Simulation summary

When a neutral Sc-on-Zn antisite in Sc2RhZn (Fm-3m) (32-atom cell, from the pure elements) is calculated with r²SCAN+SOC, the defect formation energy is 1.76 eV.